Calculated properties

Compound	Space group	Case	Method	Result
hexagonal zinc sulfide	-	+0.75% uniaxial strain along [1-100]	r²SCAN	energy relative to the unstrained cell 0.273 meV/atom; uniaxial stress, positive in tension 0.715 GPa
zinc-blende magnesium telluride	-	+2% uniaxial strain along [110]	PET-OMAD-S (machine-learned potential)	energy relative to the unstrained cell 1.121 meV/atom; uniaxial stress, positive in tension 0.554 GPa
monoclinic In2AlGaAs2Sb2	Pm	+1.5% biaxial strain in the (001) plane	GGA-PBEsol	energy relative to the unstrained cell 3.777 meV/atom; mean in-plane stress, positive in tension 1.449 GPa
trigonal InAlSb2	P3m1	+3% biaxial strain in the (11-20) plane	r²SCAN	energy relative to the unstrained cell 17.81 meV/atom; mean in-plane stress, positive in tension 2.865 GPa
rhombohedral Pb2CdSnSe4	R3m	+1.6% uniaxial strain along [0001], other dimensions held	MACE-MPA-0 (machine-learned potential)	energy relative to the unstrained cell 1.471 meV/atom; uniaxial stress, positive in tension 1.060 GPa
PbSnSSe	P2/m	-0.8% biaxial strain in the (010) plane	MACE-MPA-0 (machine-learned potential)	energy relative to the unstrained cell 0.902 meV/atom; mean in-plane stress, positive in tension -0.657 GPa
trigonal NaRhS2	P-3m1	+2% uniaxial strain along [11-20], other dimensions held	r²SCAN+D3(BJ)-ATM	energy relative to the unstrained cell 3.541 meV/atom; uniaxial stress, positive in tension 3.206 GPa
rhombohedral SrCaZrPbO6	R3	+1.6% uniaxial strain along [1-100], other dimensions held	r²SCAN+rVV10	energy relative to the unstrained cell 2.816 meV/atom; uniaxial stress, positive in tension 4.004 GPa